First-principles data

r2SCAN on r2SCAN+rVV10 geometries predicts that 2H-WSe₂:Ge (P63/mmc, [Ge] = 6.7×10²⁰ cm⁻³, 2.08% of Se sites) (neutral dopants periodically arranged in the layered bulk, cell fixed to the undoped r2SCAN+rVV10 one, spin-orbit interaction omitted) (remark: not checked against measurements) has an Ec(0.25 of K→H) − E_CBM in the undoped host of 0.255 eV, a change on doping of the conduction-band valley energy at 0.25 from K to H relative to EC of -0.011 eV and a depth of the K valence valley below the VBM, undoped host of 0.224 eV. LAK on r2SCAN+rVV10 geometries gives 2H-MoSe₂:Ge (P63/mmc, [Ge] = 6.7×10²⁰ cm⁻³, 2.08% of Se sites) (neutral dopants periodically arranged in the layered bulk, cell fixed to the undoped r2SCAN+rVV10 one, spin-orbit interaction omitted) (remark: not checked against measurements) an Ec(0.25 of K→H) − E_CBM in the undoped host of 0.172 eV, a change on doping of the conduction-band valley energy at 0.25 from K to H relative to EC of -0.002 eV and a depth of the K valence valley below the VBM, undoped host of 0.313 eV. LAK on r2SCAN+rVV10 geometries gives 2H-WSe2 (P63/mmc) with F on 2.08% of the Se sites (6.7×10²⁰ cm⁻³) (bulk layered crystal, periodic array of neutral dopants, at the undoped r2SCAN+rVV10 lattice, site symmetry m, no spin-orbit coupling) (remark: not checked against measurements; another form is close in energy, and other methods may prefer it) an Ec(0.25 of K→H) − E_CBM in the undoped host of 0.263 eV, a change on doping of the conduction-band valley energy at 0.25 from K to H relative to EC of -0.016 eV, a depth of the K valence valley below the VBM, undoped host of 0.222 eV and a doping-induced change in the K valence valley depth beneath the valence band top of 0.008 eV. r2SCAN on r2SCAN+rVV10 geometries gives 2H-WSe₂:S (P63/mmc, [S] = 3.2×10²⁰ cm⁻³, 1% of Se sites) (neutral dopants periodically arranged in the layered bulk, cell fixed to the undoped r2SCAN+rVV10 one, spin-orbit interaction omitted) (remark: not checked against measurements) an Ec(0.25 of K→H) − E_CBM in the undoped host of 0.255 eV, a change on doping of the conduction-band valley energy at 0.25 from K to H relative to EC of -0.006 eV, a depth of the K valence valley below the VBM, undoped host of 0.225 eV and a doping-induced change in the K valence valley depth beneath the valence band top of 0.007 eV. LAK on r2SCAN+rVV10 geometries predicts that 2H-WSe₂ (space group P63/mmc) doped with 2.0×10²¹ cm⁻³ sulfur occupying 6.25% of the selenium sites (neutral dopants periodically arranged in the layered bulk, cell fixed to the undoped r2SCAN+rVV10 one, spin-orbit interaction omitted) (remark: not checked against measurements) has an Ec(0.25 of K→H) − E_CBM in the undoped host of 0.263 eV, a change on doping of the conduction-band valley energy at 0.25 from K to H relative to EC of -0.039 eV, a depth of the K valence valley below the VBM, undoped host of 0.223 eV and a doping-induced change in the K valence valley depth beneath the valence band top of 0.040 eV.